Simulation summary

compound; system; functional; remark; result
an isolated pair of neutral Fe and Kr atoms; lowest electronic state found; scalar-relativistic r2SCAN; -; "splitting between the two lowest-energy electron configurations found (R = 1.2 Å) 0.04 eV; splitting between the two lowest-energy electron configurations found (R = 1.3 Å) 0.07 eV; splitting between the two lowest-energy electron configurations found (R = 1.4 Å) 0.07 eV; splitting between the two lowest-energy electron configurations found (R = 1.5 Å) 0.07 eV; splitting between the two lowest-energy electron configurations found (R = 1.6 Å) 0.05 eV; splitting between the two lowest-energy electron configurations found (R = 1.8 Å) 0.21 eV"
the gas-phase dissociative ionization e⁻ + CoMe2 → CoMe + CH3⁺ + 2 e⁻; -; B2GP-PLYP-D3(BJ)//ωB97X-D3(BJ); "not checked against measurements; spin-contaminated; an electronic state is unsure"; thermodynamic threshold energy at 0 K 12.22 eV
reaction Ti(N(CH3)2)2* → Ti(CH3NCH2)(N(CH3)2)* + H* on N/Ti-terminated TiN(100); -; rev-vdW-DF2; the barrier may be too low, as DFT didn't follow the whole path; "transition-state C–H bond length for the bond being broken 1.50 Å; magnitude of the imaginary vibrational wavenumber at the saddle point, slab kept rigid 1028 cm⁻¹; net charge on the adsorbate at the saddle point (Bader partitioning) -0.17 e; ΔZPE‡ (forward) -0.14 eV"
Ta–O bond cleavage in TaO(OH)2-OTaO(OH)2 (a cluster model of Ta2O5) by HBr in aqueous solution; 3 extra explicit H2O, [preassociated etchant] = 1 M, via initial coordination of the entering group to the metal; r2SCAN-D4/SMD//B3LYP-D4; "this method missed its lab check; includes the metal's uptake of water; the metal may hold too few waters; forms with a further bridge, which can be much lower, were left out"; "G(reactant complex) − G(separated reactants) at 25 °C -82.5 kJ/mol; first transition-state free energy referenced to the reactants at infinite separation (tantalum–bromine bond formation, 25 °C) -36.0 kJ/mol; Gibbs energy with respect to the infinitely separated reactants of the intermediate with the bond intact and a new group other than water coordinated to the metal at 25 °C -64.6 kJ/mol; Gibbs energy at 25 °C of the second transition state, where the tantalum–oxygen bond breaks, referenced to infinitely separated reactants -30.4 kJ/mol; ΔG of the product complex vs. separated reactants (25 °C) -46.8 kJ/mol"